Formula & Case & Theory & Remark & Result \\
\hline
clean Rh(111) & band of the symmetric N-H stretch of NH2 bonded to N and Rh (one mode per cell) at the reacting site after the step N2H4 → NHNH2* + H* (N2H4 dissociates at a bond to H), 1.0 nm² cell & PBEsol & such values missed their lab check in r2SCAN+rVV10; the product may have lower forms & vibrational frequency in the harmonic approximation 3268 cm⁻¹ \\
hydroxylated hexagonal La$_2$O$_3$(0001) (10.0 OH/nm²) & surface O atom (bonded to H and 2 La, and to Ta of the adsorbate; donating an H bond to O; 0.1 Å above the adsorbate-free surface's top heavy atom) beside the adsorbed product of the step O-H* + Ta(NMe2)5 → O-Ta(NMe2)4* + HNMe2, coverage 0.83 per nm² & HSE06 ΔSCF on r2SCAN+rVV10 geometries & its lab check passed, but had no case like this; one of several forms of this termination; the surface is metastable, as it has a lower form; the product may have lower forms; a little less sure, as it converged slowly & O 1s BE (vs. E$_{vac}$ of the adsorbate-free surface, one-point calibration to experiment) 534.63 eV \\
Bi on Ta's site in amorphous Ta50C25N25 & mean over sites & r²SCAN & not checked against measurements; a learned potential made the glass; only 1 site gave a value; sites were chosen for an easy hop of the host's atom & E$_m$ into a neighbouring V_Ta 0.13 eV \\
hydroxylated (101) face of α-cristobalite SiO$_2$ with 4.9 OH nm⁻² present as single silanols & band of the O-H stretch of OH bonded to Si (the higher in wavenumber of 2 such; one mode per cell) at the reacting site after the step O-SiMe3* + Al2Me6 → O-Al2Me5* + SiMe4 (earlier: SiMe3(NMe2) binds at O-H and loses NMe2 as HNMe2), 1.6 nm² cell & r2SCAN+rVV10 & not checked against measurements; the product may have lower forms & per-cell infrared absorption intensity for light polarized normal to the surface 34 km/mol \\